First-principles data

The (110) facet of niobium tetratelluride (NbTe4) (P4/mcc) (13.8 Å film) was studied in PBEsol, where its nearest-neighbor distance averaged over all atoms equals 2.826 Å, its vertical distance between the film's topmost and bottommost nuclei equals 13.24 Å and its smallest interatomic separation equals 2.732 Å.